Calculated properties

According to PBE, VCo2 (P-3m1) has a density of states at the Fermi energy of 1.490 states/eV per atom, a mean magnitude of the group velocity on the Fermi surface of 2.432 10⁵ m/s, a spin polarization near E$_{F}$ of -32.03 % and a largest atomic spin magnetic moment of 1.033 μ_B. At the PBEsol level, Au$_{2}$GaGd$_{2}$P (#187) (under an applied pressure of 4 GPa) shows a density of states at the Fermi energy of 0.591 states/eV per atom, a spin polarization near E$_{F}$ of 18.69 % and a largest atomic spin magnetic moment of 6.967 μ_B. At the r2SCAN+rVV10 level, Hg$_{3}$S$_{2}$Se (#164) (cell parameters taken from Pb$_{3}$S$_{2}$Se) (remark: doubtful) shows a density of states at the Fermi energy of 0.562 states/eV per atom. According to PBE, BiPd$_{2}$Sb (#187) has a density of states at the Fermi energy of 0.477 states/eV per atom and a mean magnitude of the group velocity on the Fermi surface of 8.402 10⁵ m/s. At the PBE level, Ni4SeTe3 (P-6m2) shows a density of states at the Fermi energy of 0.522 states/eV per atom. At the PW91+U level, infinite-layer CaCuO$_{2}$ shows a density of states at the Fermi energy of 0.169 states/eV per atom and a mean magnitude of the group velocity on the Fermi surface of 6.947 10⁵ m/s. According to r2SCAN, Fe2Co3Ni3 (Pmmm) has a density of states at the Fermi energy of 0.658 states/eV per atom, a spin polarization near E$_{F}$ of -62.42 % and a largest atomic spin magnetic moment of 3.005 μ_B. According to optB88-vdW, CoMnNi$_{6}$ (#123) (-0.8% biaxial strain parallel to (001)) has a density of states at the Fermi energy of 1.242 states/eV per atom, a spin polarization near E$_{F}$ of -61.60 % and a largest atomic spin magnetic moment of 3.209 μ_B.